Calculated properties

rock-salt ZrN (Fm-3m, #225) by DFT (r2SCAN) -> lattice parameter a 4.588 Å, mass per unit volume 7.237 g/cm^3, nearest-neighbor distance averaged over all atoms 2.294 Å, mean nearest-neighbour (NN) distance of zirconium for a coordination number of 6 2.294 Å; vs measured: a = 4.567 Å (NaCl type), density 7.09 g/cm³ (fcc)
NbMoS4 (Cm, #8) by PBE+D3(BJ) -> lattice parameter a 11.89 Å, lattice constant b 3.226 Å, unit cell dimension c 11.19 Å, mass per unit volume 4.966 g/cm^3, nearest-neighbor distance averaged over all atoms 2.421 Å, conventional-cell β 99.06 degrees
CuAl7 (R-3m) by DFT (PBE) -> lattice parameter a 2.855 Å, unit cell dimension c 53.81 Å
ZrTaC2 (P4/mmm), Mo substituting for Ta, under -1.6% of biaxial strain in the (001) plane, 1 in 8 by DFT (PBE) -> lattice parameter a 3.193 Å, unit cell dimension c 4.591 Å, avg. dopant–NN distance (6 neighbors) 2.302 Å, ΔV_atom/V_atom -0.158 %
Ni3PdSi4 (Pm), In substituting for Si (site 4 of 4), 6.25% In by DFT (PBEsol) -> lattice parameter a 5.319 Å, lattice constant b 3.337 Å, unit cell dimension c 5.766 Å, avg. dopant–NN distance (8 neighbors) 2.616 Å, ΔV_atom/V_atom 2.159 %
YGa3N4 (P3m1) by DFT (PBEsol) -> lattice parameter a 3.308 Å, unit cell dimension c 10.86 Å
MoSSe (P-6m2, #187), tellurium-for-sulfur substitution (Te(S)), substituted fraction x = 1/8 by PBE+D3(BJ) -> lattice parameter a 3.230 Å, unit cell dimension c 12.61 Å, avg. dopant–NN distance (3 neighbors) 2.702 Å, ΔV_atom/V_atom 2.921 %
ordered Cd0.5Zn0.5Se (P-4m2, #115), magnesium-for-zinc substitution (Mg(Zn)), substituted fraction x = 1/8 by DFT (PBEsol) -> lattice parameter a 4.146 Å, unit cell dimension c 5.925 Å, avg. dopant–NN distance (4 neighbors) 2.570 Å, ΔV_atom/V_atom 0.954 %
Y3Sc4N7 (R3m) by DFT (PBE) -> lattice parameter a 3.317 Å, unit cell dimension c 56.82 Å
HfSnSe4, sheet by DFT (PBEsol) -> lattice parameter a 3.730 Å, lattice constant b 6.614 Å, nearest-neighbor distance averaged over all atoms 2.674 Å, geometric thickness (center to center of the outermost atoms) 3.167 Å, mean nearest-neighbour (NN) distance of tin for a coordination number of 6 2.716 Å
ordered AlP0.8As0.2 (Cm, #8) by DFT (r2SCAN) -> lattice parameter a 6.749 Å, lattice constant b 19.49 Å, unit cell dimension c 3.899 Å
ordered Ga1.5Al0.5O3 (Cm, #8), lead-for-gallium substitution (Pb(Ga)) (site 2 of 3), substituted fraction x = 1/9 by DFT (PBE) -> lattice parameter a 12.40 Å, lattice constant b 3.090 Å, unit cell dimension c 5.998 Å, avg. dopant–NN distance (4 neighbors) 2.171 Å, ΔV_atom/V_atom 5.089 %
ordered AlAs0.75Sb0.25 (Pmm2, #25) by DFT (PBE) -> lattice parameter a 4.143 Å, lattice constant b 8.295 Å, unit cell dimension c 5.842 Å, mass per unit volume 3.759 g/cm^3, nearest-neighbor distance averaged over all atoms 2.510 Å, mean nearest-neighbour (NN) distance of arsenic for a coordination number of 4 2.500 Å
ordered Hf0.5Zr0.5O2 (P21, #4), nitrogen-for-oxygen substitution (N(O)) (site 2 of 4), 6.25% N substitution by DFT (PBEsol) -> lattice parameter a 5.128 Å, lattice constant b 5.195 Å, unit cell dimension c 5.260 Å, avg. dopant–NN distance (3 neighbors) 2.123 Å, ΔV_atom/V_atom 0.420 %
TiSn2S4Se2 (Cm, #8), chlorine-for-selenium substitution (Cl(Se)) (next to 1 Sn and 2 Ti), 25% Cl substitution by PBE+D3(BJ) -> lattice parameter a 13.19 Å, lattice constant b 3.617 Å, unit cell dimension c 8.773 Å, avg. dopant–NN distance (3 neighbors) 2.677 Å, ΔV_atom/V_atom 0.910 %
BaTiO3 (Pmm2, #25), carbon-for-oxygen substitution (C(O)) (site 1 of 3), biaxial ε∥ = +1.5% on (100), 5.56% C by DFT (PBEsol) -> lattice parameter a 3.977 Å, lattice constant b 4.019 Å, unit cell dimension c 4.097 Å, avg. dopant–NN distance (2 neighbors) 2.091 Å, ΔV_atom/V_atom 1.452 %